Crystal	Symmetry	Theory	Result
Ir2TiZrAs2	Pm, No. 6	r²SCAN	mean Bader basin volume (Zr) 13.6 Å³; mean Bader basin volume (Ti) 10.3 Å³; mean Bader basin volume (Ir) 22.5 Å³; mean Bader basin volume (As) 19.9 Å³
Ir3Ru3W2	Pm, No. 6	r²SCAN	mean Bader basin volume (W) 12.5 Å³; mean Bader basin volume (Ru) 13.7 Å³; mean Bader basin volume (Ir) 15.9 Å³
C8H12ClN3O	P-1, No. 2	r2SCAN+rVV10	mean Bader basin volume (C) 9.3 Å³; mean Bader basin volume (H) 4.8 Å³; mean Bader basin volume (O) 13.7 Å³; mean Bader basin volume (N) 15.4 Å³; mean Bader basin volume (Cl) 33.7 Å³
Sn13Sr3	Amm2, No. 38	r²SCAN	mean Bader basin volume (Sr) 20.4 Å³; mean Bader basin volume (Sn) 31.7 Å³
C20H22Cl2N2O6PdS2	P-1, No. 2	r2SCAN+rVV10	mean Bader basin volume (Cl) 32.4 Å³
Tl2SeS	Fmmm	r2SCAN+rVV10	mean Bader basin volume (Tl) 25.1 Å³; mean Bader basin volume (Se) 30.1 Å³; mean Bader basin volume (S) 28.2 Å³
Al4ZnY	Cmcm, No. 63	r²SCAN	mean Bader basin volume (Y) 16.5 Å³; mean Bader basin volume (Zn) 23.1 Å³; mean Bader basin volume (Al) 17.5 Å³
Fr3Sb2Cl9	P-3m1, No. 164	r2SCAN+rVV10	mean Bader basin volume (Fr) 42.4 Å³; mean Bader basin volume (Sb) 18.2 Å³; mean Bader basin volume (Cl) 32.9 Å³
PaLiNa2Se4	P2/m, No. 10	r2SCAN+rVV10	mean Bader basin volume (Na) 9.5 Å³; mean Bader basin volume (Li) 4.0 Å³; mean Bader basin volume (Pa) 19.9 Å³; mean Bader basin volume (Se) 37.7 Å³
BaAu4SnSb2	P4/mmm	r2SCAN+rVV10	mean Bader basin volume (Ba) 27.1 Å³; mean Bader basin volume (Au) 25.3 Å³; mean Bader basin volume (Sn) 18.8 Å³; mean Bader basin volume (Sb) 26.4 Å³
CaLaPuN3	P21/m	r²SCAN	mean Bader basin volume (Ca) 12.9 Å³; mean Bader basin volume (La) 19.5 Å³; mean Bader basin volume (Pu) 17.2 Å³; mean Bader basin volume (N) 16.2 Å³
Pt2PdRuLa6	R3, No. 146	r²SCAN	mean Bader basin volume (La) 29.0 Å³; mean Bader basin volume (Ru) 31.9 Å³; mean Bader basin volume (Pd) 32.4 Å³; mean Bader basin volume (Pt) 34.2 Å³